Calculated properties

According to harmonic transition-state theory on rev-vdW-DF2, the dissociation of adsorbed ZnCl into adsorbed Zn and Cl on Ru(0001) (remark: this method missed its lab check on barriers) has a log10(k_1/s⁻¹), forward step, T = 200 °C of 11.9, a log10(k_1/s⁻¹), forward step, T = 300 °C of 11.9, a log10(k_1/s⁻¹), forward step, T = 400 °C of 11.9 and a log10 of the site-normalized backward rate constant in s⁻¹ at unit coverages, 300 °C of 7.3.

According to DFT (r2SCAN), Zn-Si co-doped wurtzite GaN with 8.33% Zn and 8.33% Si on the cation sites ((0001) film, -2% epitaxial strain, one Ga₄₀Zn₄Si₄N₄₈ SQS supercell, single-domain state) (remark: not checked against measurements) has an elastic stiffness coefficient c11 (Voigt notation) of 391 GPa, an elastic stiffness coefficient c12 (Voigt notation) of 162 GPa, an elastic stiffness coefficient c13 (Voigt notation) of 105 GPa, an elastic stiffness coefficient c33 (Voigt notation) of 432 GPa and an elastic stiffness coefficient c44 (Voigt notation) of 92 GPa.